Crystal & System & Method & Remark & Result \\
\hline
gaseous SeCl(SMe) & name: chloro(methanethiolato)selenium & binary-encounter-Bethe (BEB) theory on G0W0 levels//ωB97X-D3(BJ) & not checked against measurements & k$_{ion}$ (Maxwellian electrons, k$_{BT}$ = 2 eV) 5.7e-16 m³/s; k$_{ion}$ (Maxwellian electrons, k$_{BT}$ = 3 eV) 4.2e-15 m³/s; k$_{ion}$ (Maxwellian electrons, k$_{BT}$ = 5 eV) 2.5e-14 m³/s; k$_{ion}$ (Maxwellian electrons, k$_{BT}$ = 10 eV) 1.2e-13 m³/s \\
gaseous GaF2I & name: difluoroiodogallium & binary-encounter-Bethe (BEB) theory on G0W0 levels//ωB97X-D3(BJ) & not checked against measurements & k$_{ion}$ (Maxwellian electrons, k$_{BT}$ = 2 eV) 1.9e-16 m³/s; k$_{ion}$ (Maxwellian electrons, k$_{BT}$ = 3 eV) 1.7e-15 m³/s; k$_{ion}$ (Maxwellian electrons, k$_{BT}$ = 5 eV) 1.2e-14 m³/s; k$_{ion}$ (Maxwellian electrons, k$_{BT}$ = 10 eV) 6.3e-14 m³/s \\
gaseous CrMe2 & name: dimethylchromium & binary-encounter-Bethe (BEB) theory on Hartree-Fock orbitals with an ωB97M-V threshold & not checked against measurements; its ionization threshold is unsure & k$_{ion}$ (Maxwellian electrons, k$_{BT}$ = 2 eV) 6.3e-16 m³/s; k$_{ion}$ (Maxwellian electrons, k$_{BT}$ = 3 eV) 3.7e-15 m³/s; k$_{ion}$ (Maxwellian electrons, k$_{BT}$ = 5 eV) 1.9e-14 m³/s \\
gaseous PFBr & name: bromofluorophosphorus & binary-encounter-Bethe (BEB) theory on G0W0 levels//ωB97X-D3(BJ) & not checked against measurements & k$_{ion}$ (Maxwellian electrons, k$_{BT}$ = 2 eV) 2.6e-16 m³/s; k$_{ion}$ (Maxwellian electrons, k$_{BT}$ = 3 eV) 2e-15 m³/s; k$_{ion}$ (Maxwellian electrons, k$_{BT}$ = 5 eV) 1.3e-14 m³/s; k$_{ion}$ (Maxwellian electrons, k$_{BT}$ = 10 eV) 6.2e-14 m³/s \\
gaseous Cu(NH2)(acac) & name: (acetylacetonato)(amido)copper & binary-encounter-Bethe (BEB) theory on Hartree-Fock orbitals with an ωB97M-V threshold & not checked against measurements; its ionization threshold is unsure & k$_{ion}$ (Maxwellian electrons, k$_{BT}$ = 2 eV) 4.7e-16 m³/s; k$_{ion}$ (Maxwellian electrons, k$_{BT}$ = 3 eV) 3.4e-15 m³/s \\
gaseous Y(OEt)3 & name: triethoxoyttrium & binary-encounter-Bethe (BEB) theory on G0W0 levels//ωB97X-D3(BJ) & not checked against measurements & k$_{ion}$ (Maxwellian electrons, k$_{BT}$ = 2 eV) 7.2e-16 m³/s; k$_{ion}$ (Maxwellian electrons, k$_{BT}$ = 3 eV) 5.7e-15 m³/s; k$_{ion}$ (Maxwellian electrons, k$_{BT}$ = 5 eV) 3.7e-14 m³/s; k$_{ion}$ (Maxwellian electrons, k$_{BT}$ = 10 eV) 1.9e-13 m³/s \\
gaseous BMe2(NCO) & name: (isocyanato)dimethylborane & binary-encounter-Bethe (BEB) theory on G0W0 levels//ωB97X-D3(BJ) & not checked against measurements & k$_{ion}$ (Maxwellian electrons, k$_{BT}$ = 2 eV) 1.5e-16 m³/s; k$_{ion}$ (Maxwellian electrons, k$_{BT}$ = 3 eV) 1.6e-15 m³/s; k$_{ion}$ (Maxwellian electrons, k$_{BT}$ = 5 eV) 1.3e-14 m³/s; k$_{ion}$ (Maxwellian electrons, k$_{BT}$ = 10 eV) 7.7e-14 m³/s \\
gaseous BH(AsH3) & name: (arsine)hydridoboron & binary-encounter-Bethe (BEB) theory on G0W0 levels//ωB97X-D3(BJ) & not checked against measurements; a ground state's spin is unsure; a species has a lower, rearranged form & k$_{ion}$ (Maxwellian electrons, k$_{BT}$ = 2 eV) 8.9e-16 m³/s; k$_{ion}$ (Maxwellian electrons, k$_{BT}$ = 3 eV) 4.5e-15 m³/s; k$_{ion}$ (Maxwellian electrons, k$_{BT}$ = 5 eV) 2e-14 m³/s; k$_{ion}$ (Maxwellian electrons, k$_{BT}$ = 10 eV) 7.8e-14 m³/s \\
gaseous NsBu2 & name: di-sec-butylaminyl radical & binary-encounter-Bethe (BEB) theory on G0W0 levels//ωB97X-D3(BJ) & not checked against measurements & k$_{ion}$ (Maxwellian electrons, k$_{BT}$ = 2 eV) 4.6e-16 m³/s; k$_{ion}$ (Maxwellian electrons, k$_{BT}$ = 3 eV) 4.2e-15 m³/s; k$_{ion}$ (Maxwellian electrons, k$_{BT}$ = 5 eV) 3e-14 m³/s; k$_{ion}$ (Maxwellian electrons, k$_{BT}$ = 10 eV) 1.7e-13 m³/s \\
gaseous IrO2F2 & name: difluorodioxoiridium & binary-encounter-Bethe (BEB) theory on G0W0 levels//ωB97X-D3(BJ) & not checked against measurements & k$_{ion}$ (Maxwellian electrons, k$_{BT}$ = 2 eV) 7.1e-17 m³/s; k$_{ion}$ (Maxwellian electrons, k$_{BT}$ = 3 eV) 8.2e-16 m³/s; k$_{ion}$ (Maxwellian electrons, k$_{BT}$ = 5 eV) 7.3e-15 m³/s; k$_{ion}$ (Maxwellian electrons, k$_{BT}$ = 10 eV) 5e-14 m³/s \\
gaseous CHClBr & name: bromochloromethyl radical & binary-encounter-Bethe (BEB) theory on G0W0 levels//ωB97X-D3(BJ) & not checked against measurements & k$_{ion}$ (Maxwellian electrons, k$_{BT}$ = 2 eV) 3.1e-16 m³/s; k$_{ion}$ (Maxwellian electrons, k$_{BT}$ = 3 eV) 2.4e-15 m³/s; k$_{ion}$ (Maxwellian electrons, k$_{BT}$ = 5 eV) 1.5e-14 m³/s; k$_{ion}$ (Maxwellian electrons, k$_{BT}$ = 10 eV) 7.5e-14 m³/s \\
gaseous InHFCl & name: chlorofluorohydridoindium & binary-encounter-Bethe (BEB) theory on G0W0 levels//ωB97X-D3(BJ) & not checked against measurements & k$_{ion}$ (Maxwellian electrons, k$_{BT}$ = 2 eV) 1.2e-16 m³/s; k$_{ion}$ (Maxwellian electrons, k$_{BT}$ = 3 eV) 1.2e-15 m³/s; k$_{ion}$ (Maxwellian electrons, k$_{BT}$ = 5 eV) 9.4e-15 m³/s; k$_{ion}$ (Maxwellian electrons, k$_{BT}$ = 10 eV) 5.4e-14 m³/s \\
gaseous BMe2(OSiH3) & name: dimethyl(siloxy)borane & binary-encounter-Bethe (BEB) theory on G0W0 levels//ωB97X-D3(BJ) & not checked against measurements & k$_{ion}$ (Maxwellian electrons, k$_{BT}$ = 2 eV) 1.9e-16 m³/s; k$_{ion}$ (Maxwellian electrons, k$_{BT}$ = 3 eV) 2e-15 m³/s; k$_{ion}$ (Maxwellian electrons, k$_{BT}$ = 5 eV) 1.6e-14 m³/s; k$_{ion}$ (Maxwellian electrons, k$_{BT}$ = 10 eV) 9.1e-14 m³/s \\
gaseous SiCl(NMe2)2 & name: chlorobis(dimethylamido)silicon & binary-encounter-Bethe (BEB) theory on G0W0 levels//ωB97X-D3(BJ) & not checked against measurements & k$_{ion}$ (Maxwellian electrons, k$_{BT}$ = 2 eV) 8.8e-16 m³/s; k$_{ion}$ (Maxwellian electrons, k$_{BT}$ = 3 eV) 5.9e-15 m³/s; k$_{ion}$ (Maxwellian electrons, k$_{BT}$ = 5 eV) 3.5e-14 m³/s; k$_{ion}$ (Maxwellian electrons, k$_{BT}$ = 10 eV) 1.7e-13 m³/s \\
gaseous ZnMe(iPr) & name: isopropyl(methyl)zinc & binary-encounter-Bethe (BEB) theory on G0W0 levels//ωB97X-D3(BJ) & not checked against measurements & k$_{ion}$ (Maxwellian electrons, k$_{BT}$ = 2 eV) 4.3e-16 m³/s; k$_{ion}$ (Maxwellian electrons, k$_{BT}$ = 3 eV) 3.3e-15 m³/s; k$_{ion}$ (Maxwellian electrons, k$_{BT}$ = 5 eV) 2.1e-14 m³/s; k$_{ion}$ (Maxwellian electrons, k$_{BT}$ = 10 eV) 1.1e-13 m³/s \\
gaseous IrMeF & name: fluoro(methyl)iridium & binary-encounter-Bethe (BEB) theory on G0W0 levels//ωB97X-D3(BJ) & not checked against measurements; a ground state's spin is unsure & k$_{ion}$ (Maxwellian electrons, k$_{BT}$ = 2 eV) 4.2e-16 m³/s; k$_{ion}$ (Maxwellian electrons, k$_{BT}$ = 3 eV) 3e-15 m³/s; k$_{ion}$ (Maxwellian electrons, k$_{BT}$ = 5 eV) 1.7e-14 m³/s; k$_{ion}$ (Maxwellian electrons, k$_{BT}$ = 10 eV) 8.1e-14 m³/s \\
gaseous CH3CHF2 & name: 1,1-difluoroethane & binary-encounter-Bethe (BEB) theory on G0W0 levels//ωB97X-D3(BJ) & not checked against measurements & k$_{ion}$ (Maxwellian electrons, k$_{BT}$ = 2 eV) 2.9e-17 m³/s; k$_{ion}$ (Maxwellian electrons, k$_{BT}$ = 3 eV) 4.3e-16 m³/s; k$_{ion}$ (Maxwellian electrons, k$_{BT}$ = 5 eV) 4.5e-15 m³/s; k$_{ion}$ (Maxwellian electrons, k$_{BT}$ = 10 eV) 3.3e-14 m³/s \\
gaseous CoCl2(NH3) & name: amminedichlorocobalt & binary-encounter-Bethe (BEB) theory on G0W0 levels//ωB97X-D3(BJ) & not checked against measurements & k$_{ion}$ (Maxwellian electrons, k$_{BT}$ = 2 eV) 3.2e-16 m³/s; k$_{ion}$ (Maxwellian electrons, k$_{BT}$ = 3 eV) 2.7e-15 m³/s; k$_{ion}$ (Maxwellian electrons, k$_{BT}$ = 5 eV) 1.8e-14 m³/s; k$_{ion}$ (Maxwellian electrons, k$_{BT}$ = 10 eV) 9e-14 m³/s \\
gaseous CF2ClI & name: chlorodifluoroiodomethane & binary-encounter-Bethe (BEB) theory on G0W0 levels//ωB97X-D3(BJ) & not checked against measurements & k$_{ion}$ (Maxwellian electrons, k$_{BT}$ = 2 eV) 2.8e-16 m³/s; k$_{ion}$ (Maxwellian electrons, k$_{BT}$ = 3 eV) 2.4e-15 m³/s; k$_{ion}$ (Maxwellian electrons, k$_{BT}$ = 5 eV) 1.6e-14 m³/s; k$_{ion}$ (Maxwellian electrons, k$_{BT}$ = 10 eV) 8.1e-14 m³/s \\
gaseous Ir(acac)(C4H6) & name: (acetylacetonato)(butadiene)iridium & binary-encounter-Bethe (BEB) theory on G0W0 levels//ωB97X-D3(BJ) & not checked against measurements & k$_{ion}$ (Maxwellian electrons, k$_{BT}$ = 2 eV) 2e-15 m³/s; k$_{ion}$ (Maxwellian electrons, k$_{BT}$ = 3 eV) 1.2e-14 m³/s; k$_{ion}$ (Maxwellian electrons, k$_{BT}$ = 5 eV) 6e-14 m³/s; k$_{ion}$ (Maxwellian electrons, k$_{BT}$ = 10 eV) 2.7e-13 m³/s \\
gaseous SnClBr & name: bromochlorotin & binary-encounter-Bethe (BEB) theory on G0W0 levels//ωB97X-D3(BJ) & not checked against measurements & k$_{ion}$ (Maxwellian electrons, k$_{BT}$ = 2 eV) 4.6e-16 m³/s; k$_{ion}$ (Maxwellian electrons, k$_{BT}$ = 3 eV) 3.7e-15 m³/s; k$_{ion}$ (Maxwellian electrons, k$_{BT}$ = 5 eV) 2.2e-14 m³/s; k$_{ion}$ (Maxwellian electrons, k$_{BT}$ = 10 eV) 1e-13 m³/s \\
gaseous SnMe2(OMe) & name: methoxodimethyltin & binary-encounter-Bethe (BEB) theory on G0W0 levels//ωB97X-D3(BJ) & not checked against measurements & k$_{ion}$ (Maxwellian electrons, k$_{BT}$ = 2 eV) 6.1e-16 m³/s; k$_{ion}$ (Maxwellian electrons, k$_{BT}$ = 3 eV) 4.1e-15 m³/s; k$_{ion}$ (Maxwellian electrons, k$_{BT}$ = 5 eV) 2.4e-14 m³/s; k$_{ion}$ (Maxwellian electrons, k$_{BT}$ = 10 eV) 1.2e-13 m³/s \\
gaseous SeMe & name: methylselenium & binary-encounter-Bethe (BEB) theory on G0W0 levels//ωB97X-D3(BJ) & not checked against measurements & k$_{ion}$ (Maxwellian electrons, k$_{BT}$ = 2 eV) 4.3e-16 m³/s; k$_{ion}$ (Maxwellian electrons, k$_{BT}$ = 3 eV) 2.8e-15 m³/s; k$_{ion}$ (Maxwellian electrons, k$_{BT}$ = 5 eV) 1.5e-14 m³/s; k$_{ion}$ (Maxwellian electrons, k$_{BT}$ = 10 eV) 6.6e-14 m³/s \\
gaseous GaMe(hfac) & name: (hexafluoroacetylacetonato)(methyl)gallium & binary-encounter-Bethe (BEB) theory on G0W0 levels//ωB97X-D3(BJ) & not checked against measurements & k$_{ion}$ (Maxwellian electrons, k$_{BT}$ = 2 eV) 4.2e-16 m³/s; k$_{ion}$ (Maxwellian electrons, k$_{BT}$ = 3 eV) 3e-15 m³/s; k$_{ion}$ (Maxwellian electrons, k$_{BT}$ = 5 eV) 2.1e-14 m³/s; k$_{ion}$ (Maxwellian electrons, k$_{BT}$ = 10 eV) 1.2e-13 m³/s \\